Calculated properties

crystal	symmetry	case	theory	theoretical minimum direct band gap [eV]
BiAlO$_{3}$	R3m, #160	+0.5% biaxial strain in the (0001) plane	HSE06@PBE	4.037